DFT results

We ran r2SCAN meta-GGA on Ni on Si's site in RuSi in Pm-3m (remark: not checked against measurements; it's magnetic in only some functionals) and found that its formation energy relative to that of Ni's most stable site (extreme Ru-rich limit, where a native defect costs no energy) is 0.22 eV, its formation energy relative to that of Ni's most stable site (extreme Si-rich limit, where a native defect costs no energy) is 1.68 eV and its formation energy relative to that of Ni's most stable site (chemical potentials midway between their two extremes) is 0.95 eV.

When Ni incorporated on the Al sublattice (NiAl) in Al₃Ru₂ in I4/mmm (Al 4e site) is calculated with RPBE (remark: not checked against measurements; it's magnetic in only some functionals), the formation energy relative to that of Ni's most stable site (extreme Ru-rich limit, where a native defect costs no energy) is 0.00 eV, the formation energy relative to that of Ni's most stable site (extreme Al-rich limit, where a native defect costs no energy) is 2.61 eV and the formation energy relative to that of Ni's most stable site (chemical potentials midway between their two extremes) is 0.87 eV.

We ran RPBE on Ni incorporated on the Al sublattice (NiAl) in AlCu in C2/m (Al sublattice 4i, first neighbor Cu, first-neighbor distance 2.43 Å, cell choice β = 125°) (remark: not checked against measurements) and found that its formation energy relative to that of Ni's most stable site (extreme Cu-rich limit, where a native defect costs no energy) is 1.07 eV, its formation energy relative to that of Ni's most stable site (extreme Al-rich limit, where a native defect costs no energy) is 1.87 eV and its formation energy relative to that of Ni's most stable site (chemical potentials midway between their two extremes) is 1.47 eV.

When Ni incorporated on the Mo sublattice (NiMo) in Mo₃Si in Pm3̄n is calculated with RPBE (remark: not checked against measurements), the formation energy relative to that of Ni's most stable site (extreme Mo-rich limit, where a native defect costs no energy) is 2.31 eV, the formation energy relative to that of Ni's most stable site (extreme Si-rich limit, where a native defect costs no energy) is 0.00 eV and the formation energy relative to that of Ni's most stable site (chemical potentials midway between their two extremes) is 0.57 eV.

When Ni incorporated on the Pt sublattice (NiPt) in PtSi in Pnma is calculated with r2SCAN meta-GGA (remark: not checked against measurements; the crystal distorts easily, so it may depend on the cell), the formation energy relative to that of Ni's most stable site (extreme Pt-rich limit, where a native defect costs no energy) is 0.00 eV, the formation energy relative to that of Ni's most stable site (extreme Si-rich limit, where a native defect costs no energy) is 0.00 eV and the formation energy relative to that of Ni's most stable site (chemical potentials midway between their two extremes) is 0.00 eV.

We ran DFT (PBEsol) on Ni incorporated on the Rh sublattice (NiRh) in AlRh in Pm3̄m (remark: not checked against measurements) and found that its formation energy relative to that of Ni's most stable site (extreme Rh-rich limit, where a native defect costs no energy) is 1.58 eV, its formation energy relative to that of Ni's most stable site (extreme Al-rich limit, where a native defect costs no energy) is 0.00 eV and its formation energy relative to that of Ni's most stable site (chemical potentials midway between their two extremes) is 0.00 eV.

When Ni on Mo's site in MoSi2 in I4/mmm is calculated with RPBE (remark: not checked against measurements), the formation energy relative to that of Ni's most stable site (extreme Mo-rich limit, where a native defect costs no energy) is 3.97 eV, the formation energy relative to that of Ni's most stable site (extreme Si-rich limit, where a native defect costs no energy) is 0.00 eV and the formation energy relative to that of Ni's most stable site (chemical potentials midway between their two extremes) is 0.00 eV.

When Ni incorporated on the Si sublattice (NiSi) in TiSi₂ in Cmcm (4c Si position, closest atom Si at 2.38 Å) is calculated with r2SCAN meta-GGA (remark: not checked against measurements), the formation energy relative to that of Ni's most stable site (extreme Ti-rich limit, where a native defect costs no energy) is 0.44 eV, the formation energy relative to that of Ni's most stable site (extreme Si-rich limit, where a native defect costs no energy) is 0.83 eV and the formation energy relative to that of Ni's most stable site (chemical potentials midway between their two extremes) is 0.44 eV.

When Ni incorporated on the Mo sublattice (NiMo) in AlMo₃ in Pm3̄n is calculated with r2SCAN meta-GGA (remark: not checked against measurements), the formation energy relative to that of Ni's most stable site (extreme Mo-rich limit, where a native defect costs no energy) is 1.89 eV, the formation energy relative to that of Ni's most stable site (extreme Al-rich limit, where a native defect costs no energy) is 0.00 eV and the formation energy relative to that of Ni's most stable site (chemical potentials midway between their two extremes) is 0.51 eV.

When Ni incorporated on the Si sublattice (NiSi) in TiSi in Pnma is calculated with RPBE (remark: not checked against measurements), the formation energy relative to that of Ni's most stable site (extreme Ti-rich limit, where a native defect costs no energy) is 0.00 eV, the formation energy relative to that of Ni's most stable site (extreme Si-rich limit, where a native defect costs no energy) is 2.36 eV and the formation energy relative to that of Ni's most stable site (chemical potentials midway between their two extremes) is 0.00 eV.

We ran r2SCAN meta-GGA on Ni on Ti's site in Al3Ti in I4/mmm (D022 structure) (remark: not checked against measurements) and found that its formation energy relative to that of Ni's most stable site (extreme Al-rich limit, where a native defect costs no energy) is 0.00 eV, its formation energy relative to that of Ni's most stable site (extreme Ti-rich limit, where a native defect costs no energy) is 1.08 eV and its formation energy relative to that of Ni's most stable site (chemical potentials midway between their two extremes) is 0.00 eV.

We ran DFT (PBEsol) on Ni incorporated on the Si sublattice (NiSi) in ZrSi₂ in Cmcm (4c Si position, closest atom Si at 2.60 Å) (remark: not checked against measurements) and found that its formation energy relative to that of Ni's most stable site (extreme Zr-rich limit, where a native defect costs no energy) is 0.00 eV, its formation energy relative to that of Ni's most stable site (extreme Si-rich limit, where a native defect costs no energy) is 1.38 eV and its formation energy relative to that of Ni's most stable site (chemical potentials midway between their two extremes) is 0.00 eV.

When interstitial Ni in CoSi2 in Fm-3m is calculated with RPBE (remark: not checked against measurements), the formation energy relative to that of Ni's most stable site (extreme Co-rich limit, where a native defect costs no energy) is 0.30 eV, the formation energy relative to that of Ni's most stable site (extreme Si-rich limit, where a native defect costs no energy) is 1.20 eV and the formation energy relative to that of Ni's most stable site (chemical potentials midway between their two extremes) is 0.75 eV.